Computed values

Within r2SCAN + spin-orbit coupling, n-type conduction in Sr₄Hf₃O₁₀ in I4/mmm, #139 is found to have a S at carrier concentration 1e+18 cm⁻³ and T = 300 K of -458 μV K⁻¹, a S at carrier concentration 1e+19 cm⁻³ and T = 300 K of -262 μV K⁻¹, a S at carrier concentration 1e+20 cm⁻³ and T = 300 K of -94 μV K⁻¹ and a S at carrier concentration 1e+21 cm⁻³ and T = 300 K of -31 μV K⁻¹.
Within r2SCAN + spin-orbit coupling, hole transport in Ba₃P₄O₁₃ in P1̄, #2 (remark: The holes are so heavy that they may hop rather than move in bands, which the calculation assumes) is found to have a S at carrier concentration 1e+18 cm⁻³ and T = 300 K of 725 μV K⁻¹, a S at carrier concentration 1e+19 cm⁻³ and T = 300 K of 526 μV K⁻¹, a S at carrier concentration 1e+20 cm⁻³ and T = 300 K of 327 μV K⁻¹ and a S at carrier concentration 1e+21 cm⁻³ and T = 300 K of 119 μV K⁻¹.
Within r2SCAN + spin-orbit coupling, n-type conduction in ordered Ba₀.₇₅Sr₀.₂₅MoO₄ in P1, #1 is found to have a S at carrier concentration 1e+18 cm⁻³ and T = 300 K of -650 μV K⁻¹, a S at carrier concentration 1e+19 cm⁻³ and T = 300 K of -452 μV K⁻¹, a S at carrier concentration 1e+20 cm⁻³ and T = 300 K of -256 μV K⁻¹ and a S at carrier concentration 1e+21 cm⁻³ and T = 300 K of -75 μV K⁻¹.
Within HSE06 + spin-orbit coupling, n-type conduction in CuZn₃InS₅ in P1, #1 is found to have a S at carrier concentration 1e+18 cm⁻³ and T = 300 K of -292 μV K⁻¹, a S at carrier concentration 1e+19 cm⁻³ and T = 300 K of -120 μV K⁻¹ and a S at carrier concentration 1e+20 cm⁻³ and T = 300 K of -32 μV K⁻¹.